First-principles data

Crystal	Symmetry	Method	Density of states within about 0.4 eV of the Fermi level [states/eV per atom]
CuRu$_3$Ta$_2$Ti$_2$	R3m	DFT-r2SCAN	0.635